First-principles data

With DFT (PBEsol), we obtain for DyTaO4 in P2/c, No. 13 (+1% biaxial strain in the (010) plane) a distance from dysprosium to the furthest atom in its first coordination sphere of 2.496 Å and a strain perpendicular to the (010) plane of -0.947 %.